Calculated properties

Formula & Space group & Case & Theory & Remark & Result \\
\hline
Ti4Cr2AlSn & #166 & lattice fixed to that of Ti4Mo2AlSn & r²SCAN & doubtful & DOS within ~0.2 eV of EF 0.475 states/eV per atom \\
AlCu & P-6m2 & +1% uniaxial strain along [1-100] & r²SCAN & - & DOS within ~0.2 eV of EF 0.224 states/eV per atom; mean carrier speed at the Fermi energy 8.510 10⁵ m/s; strain energy Es 0.478 meV/atom; stress along the uniaxial loading direction (positive for tension) 1.169 GPa \\
CuAlTi2O6 & #146 & +2.4% biaxial strain parallel to (0001) & r²SCAN & - & strain energy Es 15.84 meV/atom; average in-plane normal stress (+ tensile, − compressive) 10.59 GPa \\
ZrSiC2 & #186 & - & GGA-PBEsol & - & electron band mass 0.22 m_e \\